At the r²SCAN+rVV10 level, tetragonal ZnCd2HgSe4 [I-4] shows a compression modulus of 57 GPa.

At the PBEsol level, LiRu7Rh4 [P3m1] shows a compression modulus of 245 GPa.